reaction Ru(Me-amd)2(CO)2* → Ru(CH3NC(CH3)NCH2)(Me-amd)(CO)2* + H* on Ru(0001) precovered with 3.8 NH per nm², 1.59 nm² cell, Me-amd: N,N'-dimethylacetamidinate | optB88-vdW//rev-vdW-DF2 (remark: the same calculation in rev-vdW-DF2 missed its lab check on clean surfaces' barriers) | activation energy from the adsorbed reactant: 0.57 eV | energy of the activated complex relative to the reactant in the gas phase: -3.05 eV